With r²SCAN, against HSE06's band edges, we obtain for a manganese interstitial defect in tetragonal MgAl₂GeN₄ in I4̄2m, tetragonal a donor level below the CBM of 1.27 eV, an acceptor transition level relative to the valence band maximum of 4.30 eV and a distance of the deepest charge transition level from the closer band edge of 1.97 eV.

With r²SCAN+rVV10, we obtain for the (100) surface of C15 ScAl2 in Fd-3m a work function of 3.67 eV.

With r²SCAN+rVV10, we obtain for hexagonal hafnium selenide Hf₃Se₂ in P6₃/mmc, hexagonal a magnetization M of 0.00 μB per atom.

Calculations on TbCuTe2 in P3m1 with DFT-r2SCAN yield a vertical energy gap from the conduction band edge to the next band up of 1.91 eV, a minimum splitting between the top two valence bands near the VBM of 0.00 eV, a minimum eigenvalue of the hole effective-mass tensor of 0.30 mₑ, a highest hole effective mass in any crystal direction of 0.57 mₑ, an energy separation between the VBM and the opposite-spin valence band edge of 0.00 eV and an energy separation to the next band at the valence band maximum of 0.01 eV.

Calculations on rhombohedral bismuth indium oxide Bi₃InO₆ in R3̄, rhombohedral with DD-r²SCANH with spin-orbit coupling yield a DD-r2SCANH minimum direct gap minus fundamental gap of 0.00 eV.

With DFT-r2SCAN, we obtain for tetragonal Nb-Rh-Pt compound Nb₈Rh₂₃Pt in P4/mmm, tetragonal a magnetization M of 0.00 μB per atom.

With DFT-r2SCAN, we obtain for the (100) facet of orthorhombic barium gadolinium zinc oxide BaGd₂ZnO₅ in Pnma, orthorhombic a surface formation energy of 1.15 J m⁻².

With DFT-r2SCAN, we obtain for a neutral zinc vacancy in cubic zinc nitride Zn₃N₂ in Ia3̄, cubic (zinc-rich environment) a ΔEf of 2.27 eV.